First-principles data

r²SCAN+rVV10 predicts that GaHgAsS (Pmn2<sub>1</sub>) has a V/N of 23.8 A^3/atom.

r²SCAN+U predicts that SrPbMnUO6 (Pc) has an E<sub>form</sub> of -2.75 eV/atom.

strained cells' stresses (r²SCAN+rVV10) gives MgSb<sub>2</sub> (I4<sub>1</sub>22) (temperature: 300, bands: hse06, carriers: holes, doping: 19) a P-wave modulus (AMSET input) of 53 GPa.

r²SCAN predicts that Nb<sub>2</sub>TaB<sub>2</sub> (P4/mbm) has a V/N of 12.7 A^3/atom.

r²SCAN+rVV10 predicts that the (121) surface of Cu2HgSnTe4 (I-4) has a surface energy of 0.49 J/m^2.

HSE06 with spin-orbit coupling where it matters, at 300 K predicts that DyAgSe2 (I41md) (remark: without spin-orbit coupling) has a HSE06 density-of-states hole mass m<sub>dh</sub> of 1.51 mₑ and an electron density-of-states effective mass (HSE06) of 0.22 mₑ.

Eliashberg theory (on r²SCAN's linear response, with PBEsol's spin-orbit correction) predicts that CuTe (P-3m1) (spin-orbit: if heavy) has a ξ<sub>clean</sub> (r²SCAN, incl. spin-orbit coupling correction, if any) of 2178 nm and a λ⟨ω²⟩ (r2SCAN, with any SOC correction) of 58 meV².

r²SCAN+U gives Ga<sub>2</sub>Fe<sub>4</sub>SrBa<sub>5</sub>Si<sub>3</sub>O<sub>21</sub> (P2) a max. atomic moment of 3.70 μ_B, a magnetization of 0.00 T and a ferromagnetic stabilization energy relative to the lowest competing magnetic order of -117 meV per magnetic atom.

r²SCAN gives Sn<sub>2</sub>Be<sub>3</sub>P<sub>4</sub>Se (P1) a V/N of 19.4 A^3/atom.

r²SCAN predicts that InAlTe2 (R3m) has a net spin moment of 0.00 μB per atom.

r²SCAN gives Dy1 N1 S2 Zr1 (C2/m, monoclinic) a V/N of 19.5 A^3/atom.

r²SCAN+U gives NiTcO3 (R-3) an incompressibility of 190 GPa.

G0W0 with spin-orbit coupling gives ordered InAs<sub>0.25</sub>P<sub>0.75</sub> (P6<sub>3</sub>mc) a theoretical band gap E<sub>g</sub> of 1.18 eV.

r²SCAN gives the (110) Re<sub>2</sub>Ba<sub>2</sub>O<sub>9</sub> surface (Pnma) an E<sub>vac</sub> − E<sub>VBM</sub> of 6.32 eV.

r²SCAN gives Bi<sub>4</sub>Ge<sub>3</sub>Se<sub>6</sub>S<sub>6</sub> (R3c) an elastic shear modulus of 19 GPa and an elastic modulus (E) of 46 GPa.

r²SCAN+DMFT at 600 K with no U on the anions and a fixed double counting predicts that Fe<sub>12</sub>Dy<sub>2</sub>As<sub>7</sub> (P-6) (double counting: fixed, bands: r2scan, kelvin: 600, wavelength: 5000) (remark: 4f levels left out) has a paramagnetic gap from the DMFT optics calculation of 0.0 eV, a R(5000 nm) from DMFT of 80 %, an α(5000 nm) from DMFT of 22.4 per μm, a ratio of DMFT to DFT optical spectral weight up to 0.5 eV of 105 %, a share of incident solar energy absorbed by a flat surface in DMFT of 46 % and a daylight transmittance of a 10 nm film of the metal from dynamical mean-field theory of 31 %.